According to HSE06 on r²SCAN geometries, GaP (F-43m) at 6.25% Si occupancy of the Ga site (1.5×10²¹ Si atoms per cm³) (neutral dopants on a regular lattice, r2SCAN cell of the dopant-free crystal, SOC off) (remark: not checked against measurements; the sampled k-points may miss some valleys) has an electron Fermi energy (EF − Ec) with the donors replaced by host atoms and their electrons compensated by jellium of 0.354 eV.